Calculated properties

| Formula | Space group | System | Theory | Remark | Result |
|---|---|---|---|---|---|
| ordered In₀.₂Al₀.₈As₀.₂Sb₀.₈ | R3m | (112̄0) surface, d_slab = 4.3 Å | DFT-HSE06 | - | valence band maximum below the vacuum level 5.60 eV |
| AuIn | P6₃/mmc | Pb_In center, 1-in-16 replacement | GAM | doubtful: it includes the strain energy of another functional's geometry | energy of substitution 0.20 eV |
| Nb3GaC2 | P63/mmc | Hf substituting for Nb (3-fold site), 1 in 24 | r2SCAN+SOC | - | density of electronic states g(E) within roughly 0.4 eV on either side of the Fermi level 0.304 states/eV per atom |
| ordered In₀.₂Al₀.₈As₀.₆Sb₀.₄ | Imm2 | (0 1 0) surface, d_slab = 6.3 Å | HSE12s | - | computed band-gap energy 0.46 eV |
| V₃AlC₂ | P6₃/mmc | - | DFT (LDA) | - | density of electronic states g(E) within roughly 0.4 eV on either side of the Fermi level 0.521 states/eV per atom |
| V4NiGa | Cmmm | (100) surface, 7.8 Å film | DFT-r2SCAN | - | E_vac − E_F 4.52 eV |
| Sn₄S₂OSe₃Te₂ | Pm | - | r2SCAN+rVV10 | - | mean S–neighbor distance (3 nearest neighbors) 2.603 Å; mean O–neighbor distance (3 nearest neighbors) 2.245 Å |
| Fe3Al2 | Fdd2 | (100) surface, 8.6 Å film | HISS | doubtful: the cells may differ in a second way, such as a distortion that only some of them made, so their differences needn't come from the stated change | E_vac − E_F 4.71 eV |
| Cu4MnTe4 | I-42m | Re substituting for Mn, 1 in 4 | DFT-r2SCAN | - | density of electronic states g(E) within roughly 0.4 eV on either side of the Fermi level 0.376 states/eV per atom; spin polarisation of the electronic states near the Fermi level 36.00 %; total magnetization of the cell 12.34 μ_B; maximum spin magnetic moment on a single atom 4.177 μ_B |
| Rb₂CaZnF₆ | Fm3̄m | - | DFT-HSE06 | - | computed largest eigenvalue gap in the neighborhood of the Fermi level 7.928 eV; computed highest occupied to lowest unoccupied eigenvalue gap 7.928 eV |
| CoAg3Cu2 | C2/m | (100) surface, 4.1 Å film | EAM (force field) | - | surface energy σ 1.32 J/m2 |
| Ti₄Nb₃ | I4/mmm | (0 0 1) surface, d_slab = 11.1 Å | HSEsol | - | density of electronic states g(E) within roughly 0.2 eV on either side of the Fermi level 1.370 states/eV per atom |